At the r2SCAN+rVV10 level, BMe3 adsorbed on α-quartz SiO2(0001) with 9.7 geminal silanols per nm² (coverage 0.70 per nm², intact) (remark: this method missed its lab check) shows an E_slab+ads − E_slab − E_ads,free of -0.38 eV.